Within r2SCAN+SOC, K5AgO2Te (P4/mmm) is found to have a valence-band spin splitting of 0.00 meV, a valence-band spin-splitting coefficient α of 0.00 eV Å, a spin splitting ΔCB of 0.00 meV and a spin-splitting parameter α of the conduction band of 0.00 eV Å.
Within r2SCAN+SOC, C6H6IKO4S (P2_1/c) is found to have a valence-band spin splitting of 0.00 meV, a valence-band spin-splitting coefficient α of 0.00 eV Å, a spin splitting ΔCB of 0.00 meV and a spin-splitting parameter α of the conduction band of 0.00 eV Å.
NaSc(HPO4)2 (Cc) was studied in r2SCAN+SOC, where its valence-band spin splitting equals 0.00 meV and its spin splitting ΔCB equals 0.00 meV.
Within r2SCAN+SOC, KYGeSe3 (P2_1/m) is found to have a valence-band spin splitting of 0.00 meV, a valence-band spin-splitting coefficient α of 0.00 eV Å, a spin splitting ΔCB of 0.00 meV and a spin-splitting parameter α of the conduction band of 0.00 eV Å.
C14H21BrO3 (P2_1) was studied in r2SCAN+SOC, where its valence-band spin splitting equals 0.00 meV and its spin splitting ΔCB equals 0.00 meV.
CuS3I (P1) was studied in r2SCAN+SOC, where its valence-band spin splitting equals 44 meV, its valence-band spin-splitting coefficient α equals 0.19 eV Å and its spin splitting ΔCB equals 15 meV.
Within r2SCAN+SOC, LaPtF7 (P2_1/c) is found to have a valence-band spin splitting of 0.00 meV, a valence-band spin-splitting coefficient α of 0.00 eV Å, a spin splitting ΔCB of 0.00 meV and a spin-splitting parameter α of the conduction band of 0.00 eV Å.
Within r2SCAN+SOC, Ba5Ga2Se8 (Cmce) is found to have a valence-band spin splitting of 0.00 meV, a valence-band spin-splitting coefficient α of 0.00 eV Å, a spin splitting ΔCB of 0.00 meV and a spin-splitting parameter α of the conduction band of 0.00 eV Å.
CsKO (R3m) was studied in r2SCAN+SOC, where its valence-band spin splitting equals 28 meV, its spin splitting ΔCB equals 0.00 meV and its spin-splitting parameter α of the conduction band equals 0.15 eV Å.
Within r2SCAN+SOC, Rb2NbSe3 (P-1) is found to have a valence-band spin splitting of 0.00 meV, a valence-band spin-splitting coefficient α of 0.00 eV Å, a spin splitting ΔCB of 0.00 meV and a spin-splitting parameter α of the conduction band of 0.00 eV Å.
C16H10Br2F4N2 (P-1) was studied in r2SCAN+SOC, where its valence-band spin splitting equals 0.00 meV, its valence-band spin-splitting coefficient α equals 0.00 eV Å, its spin splitting ΔCB equals 0.00 meV and its spin-splitting parameter α of the conduction band equals 0.00 eV Å.
Within r2SCAN+SOC, BaTiS3 (Cmc2_1) is found to have a valence-band spin splitting of 0.00 meV, a spin splitting ΔCB of 0.00 meV and a spin-splitting parameter α of the conduction band of 0.07 eV Å.
Within r2SCAN+SOC, NaNbO3 (Pmn2_1) is found to have a valence-band spin splitting of 0.00 meV, a spin splitting ΔCB of 0.00 meV and a spin-splitting parameter α of the conduction band of 0.06 eV Å.
Within r2SCAN+SOC, Ba2CaC6O6N6 (R-3) is found to have a valence-band spin splitting of 0.00 meV, a valence-band spin-splitting coefficient α of 0.00 eV Å, a spin splitting ΔCB of 0.00 meV and a spin-splitting parameter α of the conduction band of 0.00 eV Å.
Li2SnN2 (P-3m1) was studied in r2SCAN+SOC, where its valence-band spin splitting equals 0.00 meV, its valence-band spin-splitting coefficient α equals 0.00 eV Å, its spin splitting ΔCB equals 0.00 meV and its spin-splitting parameter α of the conduction band equals 0.00 eV Å.
Within r2SCAN+SOC, TaAsO4 (P-1) is found to have a valence-band spin splitting of 0.00 meV, a valence-band spin-splitting coefficient α of 0.00 eV Å, a spin splitting ΔCB of 0.00 meV and a spin-splitting parameter α of the conduction band of 0.00 eV Å.
Within r2SCAN+SOC, CaAgF3 (Pnma) is found to have a valence-band spin splitting of 0.00 meV, a valence-band spin-splitting coefficient α of 0.00 eV Å, a spin splitting ΔCB of 0.00 meV and a spin-splitting parameter α of the conduction band of 0.00 eV Å.
Ca3SiO5 (P63mc) was studied in r2SCAN+SOC, where its valence-band spin splitting equals 0.00 meV and its spin splitting ΔCB equals 0.00 meV.
RbTlCdSe2 (C2/m) was studied in r2SCAN+SOC, where its valence-band spin splitting equals 0.00 meV, its valence-band spin-splitting coefficient α equals 0.00 eV Å, its spin splitting ΔCB equals 0.00 meV and its spin-splitting parameter α of the conduction band equals 0.00 eV Å.
C6H6AsBrO3 (P2_1/c) was studied in r2SCAN+SOC, where its valence-band spin splitting equals 0.00 meV, its valence-band spin-splitting coefficient α equals 0.00 eV Å, its spin splitting ΔCB equals 0.00 meV and its spin-splitting parameter α of the conduction band equals 0.00 eV Å.
Tl3AgBe2F8 (P-3m1) was studied in r2SCAN+SOC, where its valence-band spin splitting equals 0.00 meV, its valence-band spin-splitting coefficient α equals 0.00 eV Å, its spin splitting ΔCB equals 0.00 meV and its spin-splitting parameter α of the conduction band equals 0.00 eV Å.
Within r2SCAN+SOC, Ba2Lu2O5 (P4/mmm) is found to have a valence-band spin splitting of 0.00 meV, a valence-band spin-splitting coefficient α of 0.00 eV Å, a spin splitting ΔCB of 0.00 meV and a spin-splitting parameter α of the conduction band of 0.00 eV Å.
Within r2SCAN+SOC, ZrNF (P2_1/c) is found to have a valence-band spin splitting of 0.00 meV, a valence-band spin-splitting coefficient α of 0.00 eV Å, a spin splitting ΔCB of 0.00 meV and a spin-splitting parameter α of the conduction band of 0.00 eV Å.
C17H16N2S3 (P-1) was studied in r2SCAN+SOC, where its valence-band spin splitting equals 0.00 meV, its valence-band spin-splitting coefficient α equals 0.00 eV Å, its spin splitting ΔCB equals 0.00 meV and its spin-splitting parameter α of the conduction band equals 0.00 eV Å.